Crystal; Space group; Theory; ⟨d⟩ from the Co site to its 3 NNs [Å]
Ti2WCoSi4; Pm; PBEsol; 2.250
MnCoB2P2; Pm; PBEsol; 2.086